Computed values

[HSE06 on r²SCAN geometries] amorphous 2:3:1 indium-gallium-zinc oxide, O atom (bonded to 3 Ga at 1.85 to 1.96 Å), pristine, quenched model 3 (remark: such values missed their lab check; a learned potential made the glass): oxygen-17 quadrupolar coupling C_Q = 6.71 MHz
[rev-vdW-DF2] α-cristobalite SiO2(101) with 4.9 single silanols per nm², band of the Si-O stretch of OH bonded to Hf and Si (one mode per cell) at the reacting site after the step Hf-O-H* + HfCl4 → Hf-O-HfCl3* + HCl (earlier: HfCl4 binds at O-H and loses Cl as HCl, then H2O replaces the grafted group's Cl with OH, releasing HCl (three times)), 1.6 nm² cell (remark: the product may have lower forms): average length of the bonds undergoing the stretching vibration = 1.700 Å
[PBEsol] Sn at the W Σ3 (111) symmetric tilt GB with [1-10] tilt axis (bcc), 0.70 nm² per solute atom (remark: only its sign in r2SCAN was checked against measurements): Rice-Wang change in cleavage work per impurity atom (negative when embrittling), impurity left in place on cleavage = -1.86 eV
[optB88-vdW//rev-vdW-DF2] reaction Ti(N(CH3)2)2(NH)Cl2* + H* → Ti(N(CH3)2)2(NH)Cl* + HCl* on N/Ti-terminated TiN(100) (remark: the same calculation in rev-vdW-DF2 missed its lab check; the path's real top is probably higher; only an estimate, as no saddle converged; a reactant or product has no intact minimum): E_act vs. separately adsorbed reactants = 2.17 eV
[PBEsol at r²SCAN's lattice] monoclinic zirconium(IV) oxide, silicon–nitrogen complex (Si_{Zr}–N_{O}), charge -1, at a 4-fold site of O, C1 symmetry, local vibrational mode: the 3rd highest of 3, shared by the defect's Si and N (remark: its lab check passed, but had no case like this; may lie within the host's longitudinal optical band): harmonic frequency ω = 794 cm⁻¹
[transition-state theory on RPBE with r²SCAN+rVV10's prefactor] single antimony atom on the (110) face of copper (remark: the same calculation in r2SCAN+rVV10 missed its lab check on barriers): hopping rate per path in the second easiest direction at 25 °C = 2.4e-10 s⁻¹, hopping rate per path in the second easiest direction at 100 °C = 6.3e-06 s⁻¹, hopping rate per path in the second easiest direction at 250 °C = 0.67 s⁻¹, hopping rate per path in the second easiest direction at 400 °C = 410 s⁻¹
[r²SCAN-D4//ωB97X-D3(BJ)] the gas-phase ligand exchange Hf(N(CH3)2)3Cp + AlH3 → HfH(N(CH3)2)2Cp + AlH2(N(CH3)2) (remark: not checked against measurements): enthalpy of reaction at 298 K = -14.4 kJ/mol
[transition-state theory with Eckart tunneling on PBE0-D3(BJ)//ωB97X-D3(BJ)] gas-phase abstraction Rh(EtCp)(cod) + H → Rh(cyclo[C(CH2CH2)CHCHCHCH])(cod) + H2, cod: 1,5-cyclooctadiene (remark: not checked against measurements): common logarithm of the high-pressure limiting rate coefficient in cm³ molecule⁻¹ s⁻¹ at 100 °C = -14.3, common logarithm of the high-pressure limiting rate coefficient in cm³ molecule⁻¹ s⁻¹ at 200 °C = -13.6, common logarithm of the high-pressure limiting rate coefficient in cm³ molecule⁻¹ s⁻¹ at 300 °C = -13.1, common logarithm of the high-pressure limiting rate coefficient in cm³ molecule⁻¹ s⁻¹ at 400 °C = -12.7
[RPBE//rev-vdW-DF2] the reaction Si2Cl6* → SiCl2SiCl3* + Cl* on Co/Si-terminated CoSi(100) precovered with 2.6 acac per nm², 1.56 nm² cell, acac: acetylacetonate (remark: getting through the layer probably has a higher barrier; it binds differently on the clean surface; the clean surface's cell may differ in width): transition-state energy relative to that on the clean surface, both referenced to the gas phase = 2.20 eV
[r²SCAN ΔSCF] aluminium nitride, oxygen–hafnium complex (O_{N}–Hf_{Al}), charge 0, atom: Hf with 4 N at 2.03 to 2.93 Å and 1 O at 2.11 Å, part of the defect (remark: such values missed their lab check, which had only other elements; the frozen core may make Hf's shifts 10 to 20% too large): ΔE_B(Hf 4f) relative to Hf_Al (q = +1) = -1.32 eV, initial-state Hf 4f binding-energy shift with respect to the Hf_Al defect with charge +1 = -0.92 eV, final-state contribution to the Hf 4f core-level shift relative to Hf on the Al site in charge state +1 = -0.40 eV
[RPBE//rev-vdW-DF2] reaction Rh(acac)(cod)* → Rh(CH3C(O)CHC(CH2)O)(cod)* + H* on Rh(211) precovered with 11.2 B per nm², 1.78 nm² cell, acac: acetylacetonate, cod: 1,5-cyclooctadiene (remark: the surface itself rearranges): transition-state energy referenced to the vapor-phase reactant = 0.75 eV
[DD-PBE0 on HSE06 geometries] alpha-aluminum(III) oxide, hydrogen–calcium complex (H_{i}–Ca_{Al}), charge +1, spin 1/2, about C1 symmetry, nucleus: Ca with 7 O at 2.08 to 2.89 Å and 1 H at 2.15 Å, part of the defect, 3.99 Å from the atom with the most spin (remark: the isotropic part lacks core polarization): isotropic ⁴³Ca hyperfine coupling a = -13.8 MHz, anisotropic ⁴³Ca hyperfine constant b (A∥ = a + 2b) = -3.17 MHz
[r²SCAN] zirconium(III) nitride (space group Fm-3m, no. 225), dissolved Os, element-rich limits at μ_i = μ_i(pure element) or where a vacancy formation energy reaches zero, other compounds neglected (remark: not checked against measurements): Q_int (equilibrium, Zr-rich, from the most stable site) = 5.71 eV, Q_int (equilibrium, N-rich, from the most stable site) = 6.81 eV
[ωB97M-V/SMD//B3LYP-D4] second intermediate in the aqueous cleavage of the Si-N bond of Si(SiH3)(NH2)2-NHSiH3 (a cluster model of silicon-rich nitride) by HF with H3O⁺, 3 further explicit waters, etchant at 1 mol/L, its parts already together, associative path; at this point: adduct: Wiberg bond order between the central Si and the leaving N = 0.79, WBI(Si–O, new bond) = 0.72
[r²SCAN] (32-51) twin in hcp Zr (remark: not checked against measurements): bulk work of separation W_sep for the same planes as the GB = 3.57 J/m^2
[r²SCAN] RhAl (space group Pm-3m), Ca on Rh's site: Ca Bader charge = 1.06 e, magnetic moment on the Ca atom = 0 μ_B, defect relaxation volume = 13.2 Å3, closest Ca-Al contact = 2.73 Å, closest Ca-Rh contact = 2.98 Å
[r²SCAN on HSE06 geometries] Si2N2O (space group Cmc21), Al on Si's site next to O on N's site, charge +1, spin 1/2, about C1 symmetry, nucleus: Si with 1 O at 1.60 Å and 3 N at 1.70 to 1.76 Å, 1.76 Å from the atom with the most spin: site spin magnetisation (Voronoi-cell integration) = -0.009 electrons
[HSE06] beta-Si3N4 (space group P63/m), Hf on Si's site next to a vacancy of N, in its lowest form at each charge (remark: not checked against measurements): acceptor ionization energy (0/-1) = 2.94 eV, pressure coefficient of the (0/-1) transition level relative to the valence band maximum = 13 meV/GPa, pressure coefficient of E_C − ε(0/-1) = 1 meV/GPa
[HSE06] ZrSiO4 (space group I41/amd), La on Zr's site, net spin 1 μB at charge 0 and 0 μB at charge -1 (remark: depends on the cell's size): acceptor ionization energy (0/-1) = 0.50 eV, (0/-1) charge transition level below the CBM = 5.96 eV
[r²SCAN molecular dynamics] clean Ge(100)-p(2×2) buckled-dimer surface after addition of 6.3 HF per nm², recoil ejection of HF from the surface, 0 K, 1.28 nm² cell, kick of HF as one unit along the outward surface normal, not covalently bound, F outermost (remark: not checked against measurements): estimated residual outward kinetic energy of HF after escape, for a recoil energy of 1.493 eV = 0.25 eV, estimated residual outward kinetic energy of HF after escape, for a recoil energy of 1.939 eV = 0.74 eV
[r²SCAN with a full core hole] amorphous Ga-Zn oxide (Ga:Zn = 2:1), mean spectrum of 8 random O atoms, defect-free, quenched sample 7, 1 eV broadening, energy scale calibrated to ZnO's measured peak (remark: such values missed their lab check; a learned potential made the glass): oxygen K-edge photoabsorption onset (defined by σ reaching 0.25 Mb) = 532.73 eV, centroid energy of the O K-edge absorption spectrum between 528 and 548 eV = 538.85 eV, E_peak of the O K-edge absorption (single peak) = 534.8 eV
[LAK on r²SCAN geometries] In-Ga-O in the amorphous phase (In:Ga at. ratio 1:1), O atom (bonded to 1 In and 2 Ga; 3.70 Å from the defect) at interstitial H (charge -1; as H on metal; nearest metals In at 1.8 Å, Ga at 2.9 Å, Ga at 3.0 Å, Ga at 3.2 Å and Ga at 3.3 Å) (remark: such values missed their lab check; a learned potential made the glass; usually not the lowest form at this charge): oxygen-17 quadrupolar coupling C_Q = 3.65 MHz
[HSE06 on r²SCAN geometries] In-Zn-O in the amorphous phase (In:Zn at. ratio 1:2), Zn atom (bonded to 4 O; 3.15 Å from the defect) at interstitial H (charge -1; as a hydroxyl; nearest metals Zn at 2.4 Å, Zn at 2.5 Å, Zn at 2.5 Å, Zn at 2.5 Å and In at 3.1 Å) (remark: such values missed their lab check; a learned potential made the glass; it may ionize in a larger cell; metals trap two of the electrons, and in HSE06 such forms are almost never as stable as charge +1; includes a lasting rearrangement of the glass): ⁶⁷Zn NMR quadrupolar coupling parameter C_Q = -14.6 MHz
[r²SCAN] Al7BN8 (space group Cm), Li on Al's site, an ordered alloy, on the 4b site with 4 N neighbours at a mean 1.90 Å: no. of unpaired electrons for defect charge +1 = 1, no. of unpaired electrons for defect charge 0 = 0.0